Calculations on BaCaTi2O6 [R3m] with optB86b-vdW yield a mean electron effective mass of 0.99 m_e. Calculations on cubic BaTiO3 [Pm-3m] (+5.4% shear strain between [001] and [110]) with PBE yield a mean electron effective mass of 0.59 m_e. In experiments on BaTiO3 (P4mm), the electron mass is 6.5 m_e (n-type). With PBE, we obtain for ordered Cd$_{0.375}$Zn$_{0.625}$S$_{0.625}$Se$_{0.375}$ [Cm] (+1.6% [010] uniaxial strain, lateral dimensions fixed) a mean electron effective mass of 0.12 m_e. With r2SCAN, we obtain for LaBiAl$_2$O$_6$ [I$\bar{4}$2m] ([001] axis strained uniaxially by -1.5%) a mean electron effective mass of 0.31 m_e. With PBE+D3(BJ), we obtain for CsCu$_2$Br$_3$ [Cmcm] ([010] axis strained uniaxially by -1%) a mean electron effective mass of 0.32 m_e. With PBEsol, we obtain for Li2TaNbO6 [R-3] (+0.8% biaxial strain in the (0001) plane) a mean electron effective mass of 0.60 m_e. Calculations on PbGe3Se4 [Pm] with r2SCAN (remark: doubtful) yield a mean electron effective mass of 0.52 m_e. Calculations on Ge5SiN8 [I-4] with PBE yield a mean electron effective mass of 0.24 m_e.